DFT results

[RPBE+D3] GaSb, (110) film, about 9 Å thick, with As for the outermost Sb: CBM depth below vacuum = 4.04 eV
[HSE06@PBE] 2H-SiC, (11-20) facet, 4.6 Å film, hydrogen-capped: CBM depth below vacuum = 1.47 eV
[HSE06@PBE] periclase (MgO), (001) facet, 8.4 Å film: CBM depth below vacuum = 1.35 eV; vs measured: MgO (Fm-3m): electron affinity = 1 eV
[DFT (PBEsol)] 6H-CdI2 (space group P-3m1, #164), sheet, 2 layers: CBM depth below vacuum = 4.03 eV